{"formula": "amorphous InGaZnO₄ with a low mass density of 4.75 g cm⁻³", "case": "O atom (bonded to 3 In at 2.07 to 2.16 Å), defect-free, melt-quenched sample 8", "xc": "r2SCAN", "remark": "such values missed their lab check; a learned potential made the glass", "quadrupole coupling C_Q of ¹⁷O [MHz]": 3.97, "field-gradient asymmetry η": 0.42}
{"formula": "α-quartz O₂Si", "case": "defect pair of Sn on the Si site and F on the O site, charge +1, atom: F with 1 Si at 1.61 Å, part of the defect", "xc": "r2SCAN", "Bader charge of F (ground state) [e]": -0.85}
{"formula": "GaN", "case": "Ni in an interstitial position", "xc": "HSE06", "distance from the Ni atom to its nearest neighbour, N (charge +2) [Å]": 2.04, "distance from the Ni atom to its nearest neighbour, N (charge +1) [Å]": 1.91, "distance from the Ni atom to its nearest neighbour, N (charge 0) [Å]": 1.91}
{"formula": "wurtzite AlN alloyed with B at 16.7% of the cation sites", "case": "zero external stress, random alloy modelled by one Al₄₀B₈N₄₈ SQS", "xc": "r2SCAN", "remark": "the same calculation in r2SCAN+rVV10 missed its lab check", "electromechanical coupling kt² [%]": 3.3}
{"formula": "amorphous HfO₂ with 6.7 OH/nm²", "case": "reaction MeSH → SMe* + H* (by S-H scission; MeSH = methanethiol), 1.19 nm² of surface per supercell", "xc": "ωB97M-V//r²SCAN+rVV10", "remark": "r2SCAN+rVV10 missed its lab check on barriers; one patch of a glass that a learned potential made; other bonds change too", "activation barrier (from the adsorbed state) [eV]": 0.60, "transition-state energy (relative to the separated reactants) [eV]": -0.29}
{"formula": "Nb", "sg": "#229", "case": "vacancy-mediated migration of Ti, Nb-site substitutional–vacancy pair, vacancy also on the Nb site", "xc": "optB86b-vdW on r²SCAN geometries", "remark": "the same calculation in r2SCAN missed its lab check on differences between solutes", "activation energy of diffusion with equilibrium vacancies [eV]": 3.24, "activation energy of diffusion at a fixed vacancy concentration [eV]": 0.44}
{"formula": "gaseous InMe2(nBu)", "case": "name: butyldimethylindium", "xc": "ωB97M-V without VV10//ωB97X-D3(BJ)", "dipole moment [D]": 0.29}
{"formula": "Ni(CH₂CHCH₂)/NiSi(111) with mixed Ni/Si termination", "xc": "r²SCAN+rVV10//rev-vdW-DF2", "remark": "the same calculation in rev-vdW-DF2 missed its lab check", "formation energy (against Ni(s), CH4(g) and H2(g)) [eV]": 1.44}
{"formula": "gas-phase reaction CH3CH2SH + cyclo[OSiH2OSiH2OSiH2] → CH3CH2SSiH2OSiH2OSiH2OH", "case": "second reactant: a molecular model of a siloxane ring of three Si; surface modeled: silica", "xc": "ωB97X-D3(BJ)", "H-S distance (broken bond, in the product) [Å]": 2.36, "H-S Mayer bond order (broken bond, in the product)": 0.11, "H-O distance (new bond in the product) [Å]": 0.97, "H-O Mayer bond order (new bond in the product)": 0.89, "Si-S distance (new bond in the product) [Å]": 2.12, "Si-S Mayer bond order (new bond in the product)": 1.11}
{"formula": "ligand dissociation over Si-terminated TaSi₂(101̄2) (*Ta((CH₃)₃CN) → *Ta + *(CH₃)₃CN)", "xc": "RPBE//rev-vdW-DF2", "remark": "this method puts whole depositions too far uphill", "reaction energy (each species adsorbed separately) [eV]": 0.83}
{"formula": "In-Ga-Zn oxide (amorphous, 2:1:1 metal atomic ratio)", "case": "In atom (neighbours O at 2.04, 2.12, 2.18, 2.27 and 2.27 Å; nearest metal Ga at 3.03 Å; 2.42 Å from the defect) at an O vacancy (charge +1; the missing O was bonded to 2 In and 1 Ga; nearest metals Ga at 1.8 Å, In at 2.1 Å, In at 2.4 Å, In at 2.8 Å and Ga at 3.4 Å)", "xc": "r2SCAN", "remark": "a learned potential made the glass; this form is never the stable one in HSE06", "net s spin on the atom (in its PAW sphere) [electrons]": 0.003, "net p spin on the atom (in its PAW sphere) [electrons]": 0.002, "net d spin on the atom (in its PAW sphere) [electrons]": 0.001}
{"formula": "diamond cubic Si", "sg": "Fd-3m", "case": "Pt on Si's site next to interstitial C, charge +1, spin 1/2, about Cs symmetry, nucleus: Si with 1 C at 1.81 Å, 3 Si at 2.34 to 2.44 Å and 1 Pt at 2.45 Å, 1.81 Å from the atom with the most spin", "xc": "r²SCAN on HSE06 geometries", "net spin on the atom (in its Voronoi cell) [electrons]": 0.007}
{"formula": "indium zinc oxide (amorphous, 2 In per 1 Zn)", "case": "O atom (bonded to 4 In; 2.81 Å from the defect) at interstitial H (charge -1; as H on metal; nearest metals Zn at 1.7 Å, In at 2.0 Å, Zn at 2.7 Å, In at 2.8 Å and In at 3.2 Å)", "xc": "LAK on r²SCAN geometries", "remark": "such values missed their lab check; a learned potential made the glass; usually not the lowest form at this charge", "quadrupole coupling C_Q of ¹⁷O [MHz]": -2.21}
{"formula": "gas-phase reaction SiMe2(NMe2)2 + NH3 → SiMe2(NH2)(NMe2) + HNMe2", "xc": "PBE0-D3(BJ)", "remark": "not checked against measurements; the barrier from the reactants' complex may be much higher", "activation enthalpy at 298 K (one step, from separated reactants) [kJ/mol]": 126.1, "activation entropy at 298 K and 1 bar (one step, from separated reactants) [J/(mol K)]": -166}
{"formula": "reaction Ni(CH2CHCH)(Cp)* → Ni(Cp)* + CH2CHCH* on Si-terminated NiSi2(111)", "xc": "RPBE//rev-vdW-DF2", "remark": "DFT didn't follow the whole path", "activation barrier from the adsorbed reactant [eV]": 0.20}
{"formula": "zinc-blende BP", "case": "Sn on the P site", "xc": "r2SCAN", "unpaired electrons (charge 0)": 1, "unpaired electrons (charge -1)": 0.0, "local moment on the Sn atom (charge 0, in its PAW sphere) [μB]": 0.12}